DFT results

[r2SCAN-L] ordered Mg0.625Zn0.375O (P2/m, No. 10), gallium-on-magnesium substitution (site 3 of 3), 1 out of 10 (remark: doubtful: it includes the strain energy of another functional's geometry): substitution energy = 4.35 eV
[r2SCAN] Al2AuZr (P4/mmm, No. 123), lithium-on-gold substitution, 1 out of 8: density of states within about 0.4 eV of the Fermi level = 0.387 states/eV per atom
[r2SCAN] VNbSi (Pnma, No. 62): lattice constant a = 6.534 Å, lattice constant b = 3.397 Å, lattice constant c = 7.917 Å, density = 6.498 g/cm³, mean distance to the nearest neighbour = 2.494 Å, shortest distance between two atoms = 2.440 Å
[PBEsol] Bi2SrS4 (Cmcm, No. 63), oxygen-on-sulfur substitution (next to 4 Bi), 1 out of 16 (remark: doubtful: it relaxed to a cell whose proportions differ from the given one's by over 8%): theoretical widest gap near the Fermi level = 0.757 eV, theoretical gap between filled and empty levels = 0.757 eV
[PBEsol] Al2CuAg2 (10-11) surface (R-3m, No. 166), t_film = 7.4 Å: density of states within about 0.2 eV of the Fermi level = 0.359 states/eV per atom
[HSE06] ZnGdAsO (1 0 0) surface (P4/nmm, No. 129), t_film = 3.9 Å: electron affinity = 3.02 eV
[r2SCAN] Pd4Nb (1 0 0) surface (I4/m, No. 87), t_film = 6.2 Å: mean distance to the nearest neighbour = 2.656 Å, distance between the film's outermost nuclei = 5.477 Å, shortest distance between two atoms = 2.616 Å
[HSE06] AgCaAsO4 (I-4, No. 82), neutral silver antisite on the arsenic site, 28-atom supercell: theoretical widest gap near the Fermi level = 1.980 eV, theoretical gap between filled and empty levels = 0.871 eV
[HSE06] AlZnSrBa (R3m, No. 160): density of states within about 0.4 eV of the Fermi level = 0.789 states/eV per atom
[r2SCAN] TaRhAl2 (P4/mmm), Hf substituting for Ta, 1 in 8: lattice constant a = 2.930 Å, lattice constant c = 6.967 Å, mean distance from the doped site to its 12 nearest neighbours = 2.908 Å, change in volume per atom = 0.766 %
[PET-OMAD-S (machine-learned potential)] InMg7 (P-6m2, No. 187): bulk modulus = 37 GPa
[optB86b-vdW] Zr3Pb2BaO9 (C2, No. 5) (remark: doubtful: it includes the strain energy of another functional's geometry): energy of formation = -3.01 eV per atom
[LDA] SrPt2GaAl (I-4m2): density of states within about 0.4 eV of the Fermi level = 0.460 states/eV per atom
[r2SCAN+rVV10+SOC] Sn4IrNi3La2 (P-4m2, No. 115), neutral tin vacancy defect (site 1 of 3), 30-atom simulation cell, with respect to the elemental phases (remark: doubtful: it includes the strain energy of another functional's geometry): defect formation energy = 2.67 eV
[r2SCAN] Zr4GaAl (P4/mcc), neutral Zr-on-Al antisite, 24-atom cell: density of states within about 0.4 eV of the Fermi level = 0.905 states/eV per atom
[r2SCAN] YScO3 (yttrium orthoscandate) (R-3, No. 148): theoretical band gap = 5.01 eV [expt.: YScO3 (phase not stated): band gap 5.8 eV (film, co-sputtered on Ge)]